Computed values

Ag4Au4SeS3 (Cm) / HSE / E_form: -0.13 eV/atom
In2Al2PSbAs2 (Pm) / MACE-MPA-0 (machine-learned potential) / E_form: -0.29 eV/atom
Y2ZnAl (Amm2) / r²SCAN-L (remark: doubtful: it includes the strain energy of another functional's geometry) / E_form: -0.40 eV/atom
Li2Ba2SbBi (P-6m2) / r²SCAN / E_form: -1.10 eV/atom
Nb2MoCo (P4/mmm) / r²SCAN / E_form: -0.11 eV/atom
PbCdS2 (Amm2) / rVV10 / E_form: -0.52 eV/atom
Ba2SrInO (P4/mmm) / GGA-PBEsol / E_form: -1.30 eV/atom
Cd3Hg2Se4Te (Cm) / MACE-MPA-0 (machine-learned potential) / E_form: -0.44 eV/atom
FeIr3 (P2/m) / MS1 (remark: doubtful: it includes the strain energy of another functional's geometry) / E_form: -0.07 eV/atom
CuZn2AlTe4 (I-42m) / PET-OMat-S (machine-learned potential) / E_form: -0.41 eV/atom
BaCaLa2Cu (P4/mmm) / r²SCAN / E_form: 0.08 eV/atom
CaAuZn2Ge (I4mm) / GGA-PBEsol / E_form: -0.47 eV/atom
Pt2Te (P63/mmc) / MACE-MPA-0 (machine-learned potential) / E_form: -0.17 eV/atom
YCuAu2 (I4/mmm) / rev-vdW-DF2 (remark: doubtful: it includes the strain energy of another functional's geometry) / E_form: -0.55 eV/atom
CuPt2Si (C2/m) / GGA-PBEsol / E_form: -0.46 eV/atom
AgSiP (R3m) / GGA-PBEsol / E_form: -0.03 eV/atom
ZrCu2Ga (P4/mmm) / r²SCAN / E_form: -0.18 eV/atom
Au3InSnBi (R3) / HSE / E_form: -0.03 eV/atom
RhCu2 (Immm) / GGA-PBEsol / E_form: 0.10 eV/atom
Ge6S2Te3Se (Cm) / r²SCAN (remark: doubtful: it relaxed to a cell whose proportions differ from the given one's by over 8%) / E_form: -0.09 eV/atom
AgLa2C3O9F (P-6m2) / r²SCAN / E_form: -2.35 eV/atom
Zr2AgAl (P4/mmm) / r²SCAN / E_form: -0.29 eV/atom
YScCu2Si2 (Imm2) / r²SCAN+D3(BJ) / E_form: -0.69 eV/atom
Cr3Si (Pm-3n) / OFR2 / E_form: -0.31 eV/atom; vs experiment: formation enthalpy = -30 kcal/mol (298 K)
Zr4AuCu (Cmmm) / AM05 (remark: doubtful: it includes the strain energy of another functional's geometry) / E_form: -0.26 eV/atom
HgIn2SnI4 (C2/m) / HSE / E_form: -0.51 eV/atom
La5Nb2O12 (C2/m) / HSE / E_form: -3.36 eV/atom
TaRhNi2 (P4/mmm) / r²SCAN / E_form: -0.44 eV/atom
Ti2Ru3PtAl2 (I-4m2) / r²SCAN / E_form: -0.98 eV/atom
Ba2MgS3 (P-3m1) / DFT-LDA / E_form: -1.90 eV/atom
CaCdF2Cl2 (P2/m) / r²SCAN+D3(BJ) / E_form: -2.73 eV/atom
Zr3Si3N8 (R-3m) / r²SCAN / E_form: -1.13 eV/atom